DFT results

SevenNet-l3i5 (machine-learned potential) run on Ru2FeNiSi8 (R3m, No. 160) finished: compression modulus = 149 GPa
GLLB-SC run on GeSi2O6 (C222, No. 21), -0.5% [100] uniaxial strain finished: m_e* = 0.60 mₑ